Calculations on Ga2BP3 (Imm2) (+1.5% biaxial strain in the (001) plane) with PBEsol yield an atomic volume of 17.2 Å³/atom.